Simulation summary

| Formula | Symmetry | Method | Result |
|---|---|---|---|
| Y2Co2In3 | C2/m | r²SCAN | average Bader charge of Y 1.56 e; average Bader charge of Co -0.82 e; average Bader charge of In -0.49 e |
| NiRh5Pt6 | Immm | r²SCAN | average Bader charge of Ni 0.47 e; average Bader charge of Rh 0.18 e; average Bader charge of Pt -0.23 e |
| Li2CaZrS4 | P2/m | r²SCAN | average Bader charge of Li 0.91 e; average Bader charge of Ca 1.48 e; average Bader charge of Zr 2.22 e; average Bader charge of S -1.38 e |
| Ag5Cl2F3 | C2/m | r²SCAN | average Bader charge of Ag 0.69 e; average Bader charge of Cl -0.58 e; average Bader charge of F -0.75 e |
| MnFeRu2 | P4/mmm | r²SCAN | average Bader charge of Mn 0.71 e; average Bader charge of Fe 0.53 e; average Bader charge of Ru -0.62 e |
| ordered InAs0.75P0.25 | Pmm2 | r2SCAN+rVV10 | average Bader charge of In 0.87 e; average Bader charge of As -0.84 e; average Bader charge of P -0.95 e |
| RbMnAs2O7 | P-1 | r2SCAN+U | average Bader charge of Rb 0.90 e; average Bader charge of Mn 1.95 e; average Bader charge of As 2.81 e; average Bader charge of O -1.21 e |
| β-copper(II) hypophosphite | - | r2SCAN+rVV10 | average Bader charge of Cu 1.30 e; average Bader charge of H -0.56 e; average Bader charge of P 3.42 e; average Bader charge of O -1.47 e |
| La4Pt3Si | Pmm2 | r²SCAN | average Bader charge of La 1.47 e; average Bader charge of Pt -1.57 e; average Bader charge of Si -1.18 e |
| Mg14ZrBi | P-6m2 | r²SCAN | average Bader charge of Mg 0.56 e; average Bader charge of Zr -5.13 e; average Bader charge of Bi -2.60 e |
| SrCePd2Sn4 | Amm2 | r²SCAN | average Bader charge of Sr 1.40 e; average Bader charge of Ce 1.52 e; average Bader charge of Pd -1.01 e; average Bader charge of Sn -0.23 e |
| monoclinic lanthanum nickel manganite | - | r2SCAN+U | average Bader charge of La 2.16 e; average Bader charge of Ni 1.35 e; average Bader charge of Mn 1.97 e; average Bader charge of O -1.27 e |
| Na2TbTmSe4 | P2/m | r2SCAN+rVV10 | average Bader charge of Na 0.86 e; average Bader charge of Tb 1.88 e; average Bader charge of Tm 1.91 e; average Bader charge of Se -1.38 e |
| SrMg5Br12 | C2/m | r2SCAN+rVV10 | average Bader charge of Sr 1.56 e; average Bader charge of Mg 1.71 e; average Bader charge of Br -0.84 e |
| TiPd12Bi3 | P4/mmm | r²SCAN | average Bader charge of Ti 1.59 e; average Bader charge of Pd -0.29 e; average Bader charge of Bi 0.63 e |
| K2O2 | Cmce | r²SCAN | average Bader charge of K 0.82 e; average Bader charge of O -0.82 e |
| Mo2Ni5Pt5 | C2/m | r²SCAN | average Bader charge of Mo 1.12 e; average Bader charge of Ni 0.14 e; average Bader charge of Pt -0.59 e |
| ordered Cs0.5Rb0.5Br | P4/mmm | r2SCAN+rVV10 | average Bader charge of Cs 0.82 e; average Bader charge of Rb 0.84 e; average Bader charge of Br -0.83 e |
| CrMnP2 | Pmn21 | r²SCAN | average Bader charge of Cr 1.01 e; average Bader charge of Mn 0.89 e; average Bader charge of P -0.95 e |
| Mg2TcN3 | P-1 | r²SCAN | average Bader charge of Mg 1.71 e; average Bader charge of Tc 1.71 e; average Bader charge of N -1.71 e |
| La2Ni4Al3 | Cmce | r²SCAN | average Bader charge of La 1.23 e; average Bader charge of Ni -1.40 e; average Bader charge of Al 1.05 e |
| Ba2Au2SnAs | P-6m2 | r²SCAN | average Bader charge of Ba 1.36 e; average Bader charge of Au -0.85 e; average Bader charge of Sn -0.25 e; average Bader charge of As -0.78 e |
| CuTe2I | P21/c | r2SCAN+rVV10 | average Bader charge of Cu 0.29 e; average Bader charge of Te 0.07 e; average Bader charge of I -0.43 e |
| Pd8AgAs2 | Cm | r²SCAN | average Bader charge of Pd -0.08 e; average Bader charge of Ag 0.13 e; average Bader charge of As 0.25 e |
| C10H24CoN2O16S2 | P-1 | r2SCAN+U+rVV10 | average Bader charge of N -1.39 e; average Bader charge of H 0.50 e; average Bader charge of Co 1.49 e; average Bader charge of C 0.33 e; average Bader charge of O -1.31 e; average Bader charge of S 3.43 e |
| Sr3Au4 | Immm | r²SCAN | average Bader charge of Sr 1.41 e; average Bader charge of Au -1.06 e |
| NiIr8 | I4/mmm | r²SCAN | average Bader charge of Ni 0.32 e; average Bader charge of Ir -0.04 e |
| Ca3Th2UN6 | C2/m | r²SCAN | average Bader charge of Ca 1.43 e; average Bader charge of Th 2.24 e; average Bader charge of U 2.26 e; average Bader charge of N -1.84 e |
| LaMg2Cu2Ge2 | R-3m | r²SCAN | average Bader charge of La 1.48 e; average Bader charge of Mg 1.53 e; average Bader charge of Cu -0.64 e; average Bader charge of Ge -1.63 e |
| La3Se2S | Immm | r2SCAN+rVV10 | average Bader charge of La 1.55 e; average Bader charge of Se -1.52 e; average Bader charge of S -1.61 e |
| CsGdS4 | P4/nbm | r2SCAN+rVV10 | average Bader charge of Cs 0.81 e; average Bader charge of Gd 1.90 e; average Bader charge of S -0.68 e |
| Mg5RuZn6 | Cmmm | r²SCAN | average Bader charge of Mg 1.55 e; average Bader charge of Ru -0.99 e; average Bader charge of Zn -1.12 e |